First-principles data

HISS predicts that the (010) surface of Ag2HgSiSeTe3 (Cm) (13.1 Å film) (remark: doubtful: it includes the strain energy of another functional's geometry) has a surface formation energy of 0.32 J m⁻². r²SCAN+D3(BJ) predicts that a neutral Zn vacancy (next to 6 Sc and 3 Zn) in ScZn2 (P-62m) (27-atom cell, Sc-rich) has an energy of formation of 0.99 eV.